Crystal & System & Theory & Remark & Result \\
\hline
a-TiSi$_{2}$O$_{6}$ & reaction Ti-O + H2O → Ti-OH + H-O of one molecule with one Ti-O bond, before gas exposure, at one 1.75 Å bond chosen for a low TS, where the attacked Ti is 4-fold coordinated by O and the leaving O is 2-fold coordinated by Ti with a bond angle of 99° & r2SCAN+rVV10 & a learned potential made the glass & Bader atomic charge Q of the attacked titanium centre 2.23 e; q$_{Bader}$(leaving O) -1.03 e \\
a-TiO$_{2}$ & reaction Ti-O + HF → Ti-F + H-O of one molecule with one Ti-O bond, unreacted molecule adjacent to a 1.88 Å bond picked for a low-energy TS, target Ti 6-fold coordinated by O, leaving O 3-fold by Ti at 94° and 131° to the bond & r2SCAN+rVV10 & a learned potential made the glass & Bader atomic charge Q of the attacked titanium centre 2.30 e; q$_{Bader}$(leaving O) -1.17 e; Bader charge of the fluorine from the molecule -0.79 e; net Bader charge on the transferring H 0.74 e \\
a-SrTiO$_{3}$ & reaction Ti-O + H2O → Ti-OH + H-O of one molecule with one Ti-O bond, at one 1.83 Å bond picked as typical, with the attacked Ti bonded to 5 O, and the leaving O to 2 Ti and 2 Sr at angles of 90°, 94° and 129° to the bond, in the product & r2SCAN+rVV10 & a learned potential made the glass; other bonds change too; the attacked bond doesn't fully break & Bader atomic charge Q of the attacked titanium centre 2.28 e; q$_{Bader}$(leaving O) -1.36 e; Bader charge of the oxygen from the molecule -1.33 e; net Bader charge on the transferring H 0.62 e \\